Calculated properties

Compound, Symmetry, Case, Method, Result
(010)-oriented Mn6Co5Ge surface, Cmmm, 6.0 Å film, DFT-PBEsol, average nearest-neighbour interatomic distance 2.396 Å; z_max − z_min of the slab's atomic positions 4.165 Å; shortest interatomic distance d_min 2.324 Å
LaY3Au4Ge4, C2/m, -, PET-OMAD-S (machine-learned potential), θD^el 249.8 K
NbOCl2Br, C2, "substitutional Se impurity at the Br site, 1 in 6", HSE06+D3(BJ), calculated E_LUMO − E_HOMO 1.548 eV; net μ_spin per cell 1 μB; maximum local spin moment 0.618 μB
cinnabar (mercuric sulfide), -, "substitutional As impurity at the Hg site, 16.7% As", DFT-HSE06, calculated E_LUMO − E_HOMO 0.000 eV